rhombohedral perovskite AlLaO3, F substitutional on O neighboring a N substitutional on O (FO–NO) | hybrid DFT (HSE06) (remark: shallow levels aren't counted) | highest stable charge state 5 e | most negative thermodynamically stable charge state 0 e